Crystal & Symmetry & Method & Shear modulus [GPa] & Young's modulus [GPa] \\
\hline
In2CuAsS2 & I-4m2, #119 & r2SCAN & 27 & 70 \\
scandium osmium boride ScOs3B2 & P6/mmm, #191 & r2SCAN & 134 & 348 \\
yttrium zirconium nitride YZr3N4 & Cmmm, #65 & r2SCAN & 160 & 393 \\
Mn-Fe-Al compound MnFeAl & P6_3/mmc, #194 & r2SCAN & 90 & 221 \\
Sn5SbTe4 & I4/mmm, #139 & r2SCAN & 24 & 62 \\
In4SbS8 & Cm, #8 & r2SCAN+rVV10 & 15 & 39 \\
ThOs4B4 & P42/n & r2SCAN & 137 & 355 \\
Ho6PuO12 & R-3 & r2SCAN & 49 & 133 \\
calcium gadolinium telluride Ca3GdTe4 & Pmmm, #47 & r2SCAN & 28 & 69 \\
V10Ge3Si3 & Fmm2 & PBEsol & 123 & 305 \\
Dy-Cr-Fe-Al compound Dy2Cr2Fe12Al3 & R-3m, #166 & r2SCAN & 64 & 163 \\
K5Te3 & I4/m & r2SCAN+rVV10 & 11 & 28 \\